## C₆H₁₆N₆NiS₂ (space group P-1, No. 2)
r²SCAN+rVV10 results
stiffness matrix element C24: -4.8 GPa
stiffness matrix element C25: 1.1 GPa
stiffness matrix element C26: -1.8 GPa
stiffness matrix element C34: 1.4 GPa
stiffness matrix element C35: -13.5 GPa
stiffness matrix element C36: -3.5 GPa